Calculated properties

According to DFT-r2SCAN, Sc<sub>24</sub>Mg<sub>8</sub>B<sub>32</sub>F<sub>3</sub> in P3m1, #156 (remark: the magnetic order is undecided) has a magnetic moment per atom of 0.05 μB/atom.
At the DFT-r2SCAN level, BaCu<sub>2</sub>Au<sub>3</sub> in P6/mmm, #191 shows a magnetic moment per atom of 0.00 μB/atom.
According to DFT-HSE06, LaMnSi in P4/nmm, #129 has a magnetic moment per atom of 0.00 μB/atom. Experimentally, it has a saturation moment per atom of 0.08 μB (PbFCl type).
According to DFT-r2SCAN, Sr2Pd6Si in R-3m has a magnetic moment per atom of 0.00 μB/atom.